DFT results

crystal  case  functional  remark  net s spin on the atom (in its PAW sphere) [electrons]  net p spin on the atom (in its PAW sphere) [electrons]  net d spin on the atom (in its PAW sphere) [electrons]
a-InGaZnO (In:Ga:Zn = 1:1:4)  Zn atom (neighbours O at 1.93, 1.98 and 2.02 Å; nearest metal Zn at 2.93 Å; 1.89 Å from the defect) with the most spin in its sphere at an O vacancy (charge +1; the missing O was bonded to 4 Zn; nearest metals Zn at 1.9 Å, Zn at 1.9 Å, Zn at 2.7 Å, Zn at 2.7 Å and Zn at 3.4 Å)  HSE06 on r2SCAN geometries  a learned potential made the glass; it may ionize in a larger cell; this form is never the stable one in HSE06  0.087  0.065  -0.004